Calculated properties

HSE run on orthorhombic VLiK2Se4 [Fddd] finished: computed smallest direct band-gap energy Eg,dir = 2.03 eV, computed band-gap energy (incl. SOC) = 2.02 eV